Computed values

crystal  system  method  remark  core-level O 1s binding-energy shift (relative to O bonded to H and C in gaseous MeOH, after adding the adsorbate-free surface's work function) [eV]  initial-state part of the O 1s shift (relative to O bonded to H and C in gaseous MeOH, after adding the adsorbate-free surface's work function) [eV]  final-state (screening) part of the O 1s shift (relative to O bonded to H and C in gaseous MeOH, after adding the adsorbate-free surface's work function) [eV]
bare Mo(110) slab  O atom (bonded to 3 Mo of the surface) of the adsorbed product of the step OMe* → O* + CH3* (earlier: OMe is adsorbed alone), adsorbed at a surface density of 0.89 × 10¹⁴ per cm²  r2SCAN ΔSCF on r2SCAN+rVV10 geometries  not checked against measurements; the product may have lower forms  -4.20  1.19  -5.39